* AuAgBr6 (P312, No. 149): DFT (PBEsol) Voigt–Reuss–Hill shear modulus 8.13 GPa, VRH Young's modulus 22.47 GPa, c11 40.73 GPa, c12 24.50 GPa, c13 26.43 GPa, c33 50.37 GPa
* ordered Mg0.2Zn0.8Se0.2Te0.8 (Imm2, No. 44): MACE-MPA-0 (machine-learned potential) Voigt–Reuss–Hill shear modulus 19.38 GPa, VRH Young's modulus 50.84 GPa, Poisson's ratio (Voigt–Reuss–Hill average) 0.312, polycrystalline longitudinal sound velocity 3.782 km/s, shear sound speed (polycrystalline) 1.978 km/s, Debye temperature derived from elastic moduli 213.6 K
* cubic MgZrF6: DFT (PBEsol) Voigt–Reuss–Hill shear modulus 37.79 GPa, VRH Young's modulus 97.95 GPa, c11 197.2 GPa, c12 21.39 GPa, c44 19.72 GPa
* BiInO3 (R3c, No. 161): PET-OMAD-S (machine-learned potential) Voigt–Reuss–Hill shear modulus 34.41 GPa, VRH Young's modulus 92.56 GPa, c11 182.9 GPa, c12 120.1 GPa, c13 59.54 GPa, c33 111.5 GPa
* Cr3MoRu2 (R-3m, No. 166): MACE-MPA-0 (machine-learned potential) Voigt–Reuss–Hill shear modulus 106.5 GPa, VRH Young's modulus 287.5 GPa, frequency of the highest optical mode at Γ in the computed cell 238.6 1/cm, mixing enthalpy with respect to Fd-3m Cr2Ru and Fd-3m Mo2Ru 27.06 meV atom⁻¹, Poisson's ratio (Voigt–Reuss–Hill average) 0.350, polycrystalline longitudinal sound velocity 6.959 km/s
* Ti4WPd3 (P4/mmm, No. 123): PET-MAD-S 1.6 (machine-learned potential) Voigt–Reuss–Hill shear modulus 27.84 GPa, VRH Young's modulus 78.72 GPa, c11 172.0 GPa, c12 166.5 GPa, c13 126.1 GPa, c33 189.1 GPa
* ordered Mg0.5Cd0.5At2 (I41/a, No. 88): PET-MAD-S 1.6+D3(BJ) (machine-learned potential) Voigt–Reuss–Hill shear modulus 4.88 GPa, VRH Young's modulus 13.10 GPa, frequency of the highest optical mode at Γ in the computed cell 251.8 1/cm, mixing enthalpy with respect to P42/nmc MgAt2 and P42/nmc CdAt2 0.914 meV atom⁻¹, Poisson's ratio (Voigt–Reuss–Hill average) 0.343
* Cu2SnCl6 (R-3, No. 148): PET-OMat-S+D3(BJ) (machine-learned potential) Voigt–Reuss–Hill shear modulus 12.53 GPa, VRH Young's modulus 31.27 GPa, c11 49.48 GPa, c12 15.99 GPa, c13 7.14 GPa, c33 32.90 GPa